Calculated properties

[r2SCAN+SOC] Mg2Ir5B2As (space group P4/mbm): N(E) within ~0.4 eV of E_F = 0.247 states/eV per atom
[r2SCAN] tetragonal CaMgGe (100) (space group P4/nmm), 13.1 Å thin film: electron affinity χ = 2.98 eV
[PBEsol] Tl4InBr5 (space group I4/m), (100) surface, 5.2 Å film: valence band maximum below the vacuum level = 5.23 eV
[HSE06] hexagonal KCuTe (11-20) (space group P63/mmc), 8.8 Å thin film: surface energy σ = 0.32 J/m^2
[PET-OMat-S (machine-learned potential)] orthorhombic Li2SrAsH (100) (space group Cmcm), 6.3 Å thin film: surface energy σ = 0.61 J/m^2
[r2SCAN] ScGe2 (space group C2/c), Al substituting for Ge (site 2 of 3), 1 in 32: unit-cell parameter a = 5.413 Å, lattice constant b = 5.413 Å, lattice parameter c = 15.28 Å, ⟨d⟩ from the doped site to its 8 NNs = 2.832 Å, change in cell volume per atom = -0.154 %
[HSE06] Ba2AuCu (space group Fm-3m), (110) surface, 8.2 Å film (remark: doubtful: it includes the strain energy of another functional's geometry): surface energy σ = 0.43 J/m^2
[r2SCAN] monoclinic LaNiAl (space group P21/c), Al-site Ga (Ga_Al), 1 in every 8 substituted: energy of substitution = -0.25 eV
[HSE06] monoclinic gallium(III) sulfide (space group Cc): computed widest band gap in the vicinity of the Fermi level = 2.992 eV, computed energy of the lowest unoccupied state relative to the highest occupied state = 2.992 eV; vs observed: band gap = 3.4 eV
[HSE06] trigonal TiWN2 (space group P3m1), neutral N vacancy (V_N) (next to 4 W), supercell size: 32 atoms: N(E) within ~0.4 eV of E_F = 0.382 states/eV per atom
[r2SCAN] tetragonal Pd2Cu9Au3 (space group I4/mmm): mass per unit volume = 11.20 g/cm³, average nearest-neighbour interatomic distance = 2.585 Å, unit-cell parameter a = 5.309 Å, lattice parameter c = 14.47 Å, average bond length from Au to its 8 closest atoms = 2.613 Å, average bond length from Cu to its 8 closest atoms = 2.600 Å
[r2SCAN] monoclinic Ga5AlAs5Sb (space group Cm), Sb-site Bi (Bi_Sb), 1 in every 4 substituted: energy of substitution = 0.64 eV
[PBEsol] monoclinic Ca3Ag2Ge4 (010) (space group C2/m), 4.4 Å thin film: N(E) within ~0.2 eV of E_F = 0.562 states/eV per atom
[HSE06] monoclinic In7GaAs5Sb3 (space group Pm), As-site S (S_As) (site 4 of 5), 1 in every 10 substituted (remark: doubtful): energy of substitution = 0.23 eV
[PBEsol] TiSiO4 (space group I41md): enthalpy of formation = -2.91 eV atom⁻¹
[PBEsol] trigonal Li2MgNi3H9 (space group P-3m1): N(E) within ~0.4 eV of E_F = 0.134 states/eV per atom, ΔE_mix vs. Pm-3m LiNiH3 and Pm-3m MgNiH3 = -22.90 meV atom⁻¹
[r2SCAN] CoNi3Cu2 (space group P4mm), (110) surface, 7.0 Å film: N(E) within ~0.2 eV of E_F = 0.844 states/eV per atom, largest local spin magnetic moment μ_spin = 2.092 μB
[r2SCAN] triclinic AlGa5N5P (space group P1): computed bandgap energy = 1.74 eV
[SevenNet-0+D3(BJ) (machine-learned potential)] NaBH3 (space group P-1), Li substituting for Na, 1 in 12: energy of substitution = 0.02 eV
[r2SCAN] hexagonal NbWCo6 (space group P-6m2), Co-site Fe (Fe_Co) (site 1 of 2), 1 in every 18 substituted: N(E) within ~0.4 eV of E_F = 0.831 states/eV per atom
[PBEsol] tetragonal YHfNi (100) (space group P4/nmm), 13.3 Å thin film: vacuum work function = 3.34 eV
[PBEsol] HfZrPdS6 (space group P1) (remark: doubtful): CBM effective mass = 0.37 m₀
[optB88-vdW] tetragonal Ti5Se4 (space group I4/m), Ti-site Ta (Ta_Ti) (12-fold site), 1 in every 15 substituted: N(E) within ~0.4 eV of E_F = 0.734 states/eV per atom
[HSE06+D3(BJ)] rhombohedral TiF (titanium monofluoride) (space group R-3m), 2D sheet, layer number N = 1: N(E) within ~0.2 eV of E_F = 0.266 states/eV per atom
[r2SCAN] rhombohedral NaF3 (space group R-3m), F-site Cl (Cl_F) (4-fold site), 1 in every 24 substituted: energy of substitution = 0.63 eV
[SOGGA] hexagonal LaRhGa (space group P63/mmc): N(E) within ~0.2 eV of E_F = 0.700 states/eV per atom
[PBEsol] monoclinic YAM, neutral Al vacancy (V_Al) (site 2 of 2), supercell size: 60 atoms: net magnetic moment of the simulation cell (spin only) = 3 μB, largest local spin magnetic moment μ_spin = 0.631 μB
[PBEsol] monoclinic RuRhTe4 (space group P21/c), neutral Rh-on-Ru antisite (Rh_Ru), supercell size: 24 atoms: N(E) within ~0.4 eV of E_F = 0.556 states/eV per atom
[LDA] cubic MgRuNiGa (space group F-43m), neutral Mg-on-Ga antisite (Mg_Ga), supercell size: 32 atoms: N(E) within ~0.4 eV of E_F = 0.526 states/eV per atom
[AM05] trigonal Ni2AuCuSn4 (10-10) (space group P-3m1), 3.5 Å thin film: vacuum work function = 4.18 eV
[HSEsol+SOC] hexagonal Sr2Cu3Al6 (10-10) (space group P-62m), 6.7 Å thin film: computed bandgap energy = 0.00 eV
[PET-OMAD-S (machine-learned potential)] orthorhombic Ag2Cu3Al8 (space group Cmmm), neutral Ag-on-Cu antisite (Ag_Cu) (14-fold site), 26-atom simulation cell, with respect to the elemental phases: energy of formation = 0.69 eV